Simulation summary

* GeSe2, sheet, on the lattice of TiSe2: r²SCAN IP 5.8 eV